Computed values

r²SCAN gives AgPdO3 [Cmmm] (remark: the magnetic order is undecided) a total magnetic moment per atom of 0.06 μB per atom. r²SCAN gives GaRhO3 [P63/mmc] a total magnetic moment per atom of 0.00 μB per atom. r²SCAN predicts that AuPO4 (gold(III) phosphate) [C2/c] has a total magnetic moment per atom of 0.00 μB per atom. r2SCAN+U predicts that Ba2MoO5 [P212121] has a total magnetic moment per atom of 0.00 μB per atom. r²SCAN predicts that FeCo3Ni4 [I4/mmm] has a total magnetic moment per atom of 1.42 μB per atom. r²SCAN predicts that LiNbB4 [P6/mmm] has a total magnetic moment per atom of 0.00 μB per atom. GGA-PBEsol predicts that delta-Ni3Sb has a total magnetic moment per atom of 0.00 μB per atom. r²SCAN gives Cu4Ge [I4/m] a total magnetic moment per atom of 0.00 μB per atom. r2SCAN+rVV10 predicts that BiGeSe3 [R3m] has a total magnetic moment per atom of 0.00 μB per atom. r2SCAN+rVV10 predicts that SnBi3 [Im-3m] has a total magnetic moment per atom of 0.00 μB per atom. HSE gives Mg3SeS2 [Cc] a total magnetic moment per atom of 0.00 μB per atom. r²SCAN gives TiWP2 [P-6m2] a total magnetic moment per atom of 0.00 μB per atom. r²SCAN predicts that LiNbIr6 [P-6m2] has a total magnetic moment per atom of 0.00 μB per atom. r2SCAN0 predicts that GeSi7As6 [C2/m] has a total magnetic moment per atom of 0.00 μB per atom. r2SCAN+rVV10 predicts that Ba7O6 [P-3m1] has a total magnetic moment per atom of 0.00 μB per atom. HSE gives wurtzite indium(III) antimonide [P63mc] a total magnetic moment per atom of 0.00 μB per atom.